Computed values

Formula  Space group  Functional  Calculated E_g [eV]  experimental value
TaNb6Zn  Pm-3  DFT-r2SCAN  0.0  -
NH4Ge3O4(BO4)  P-1  DFT-r2SCAN  4.0  -
LaPd3S4  Pm-3n  DFT-HSE06  0.0  -
Y5As2O10Cl  C2/m  DFT-HSE06  4.3  -
Ca5Ge3O  I4/mcm  DFT-r2SCAN  0.0  -
CuTiVS4  Pmma  DFT-HSE06  0.3  -
Sc4Bi2SbTe  P2/m  r2SCAN+rVV10  0.0  -
Cr4SnS8  F-43m  DFT-HSE06  0.9  -
KAgPuCl5  C2/c  DFT-HSE06  3.5  -
ScTaB4  Immm  DFT-r2SCAN  0.0  -
V4Rh3Ir2  C2/m  DFT-r2SCAN  0.0  -
Ca3NiP2  Pnma  DFT-HSE06  0.4  -
RaLa2Cr2TiO9  Cmmm  DFT-HSE06  3.5  -
RbNaWS4  P21/m  DFT-HSE06  2.6  -
AcRuTlH6  P3m1  DFT-HSE06  2.6  -
Co2RhSe6  C2/m  DFT-r2SCAN  0.0  -
Ca2YbBN3  P4/mmm  DFT-HSE06  0.0  -
Sr7W4O19  C2/m  DFT-HSE06  4.2  -
Zr13Zn2  P-1  DFT-r2SCAN  0.0  -
Mg3Sb2  P-3m1  DFT-HSE06  0.6  band gap = 0.82 eV (0 K)
KPd2S3  R-3m  DFT-r2SCAN  1.1  -
Mg6SeS5  C2/m  GW (G0W0 from r2SCAN)  4.5  -
YAgGe  P-62m  DFT-HSE06  0.0  -
Sb(TeO3)Cl  Pnma  DFT-HSE06  4.5  -
SrFe2O4  P21/m  DFT-HSE06  2.9  -
SrRuN3  P2/m  DFT-HSE06  0.0  -
SrCuPdF6  C2  r2SCAN+U  2.1  -
Rb2K2V2O7  C2/m  DFT-HSE06  5.1  -
NaLi2VF6  R3  DFT-HSE06  3.8  -
Li6CaAmO6  P-31c  DFT-HSE06  2.4  -
Fr2RbNbTe4  I-42m  DFT-HSE06  1.9  -
Y2Co3Al  P63/mmc  DFT-r2SCAN  0.0  -